Computed values

Within r²SCAN+U, monoclinic titanium vanadium oxide TiV2O5 (space group Cc) is found to have a magnetic moment of 0.00 Bohr magnetons per atom.
Within PBE, tetragonal silver fluoride AgF4 (space group I4_1md) is found to have a magnetic moment of 0.00 Bohr magnetons per atom.
T2-MgAl2C2 (space group P-3m1) was studied in r²SCANh, where its magnetic moment equals 0.00 Bohr magnetons per atom.
orthorhombic ordered W0.5Mo0.5O3 (space group Pmn2_1) was studied in PBE, where its magnetic moment equals 0.00 Bohr magnetons per atom.
monoclinic Na2Sb2(C2O4)F6 (space group C2/c) was studied in r²SCAN+rVV10, where its magnetic moment equals 0.00 Bohr magnetons per atom.
Within r2SCAN, monoclinic CsBaCoFeO4 (space group C2/m) is found to have a magnetic moment of 0.00 Bohr magnetons per atom.
orthorhombic sodium gold antimonide Na2AuSb (space group Cmcm) was studied in r²SCAN+rVV10, where its magnetic moment equals 0.00 Bohr magnetons per atom.
Within r2SCAN, tetragonal cesium rhenium oxide CsReO4 (space group I4_1/a) is found to have a magnetic moment of 0.00 Bohr magnetons per atom.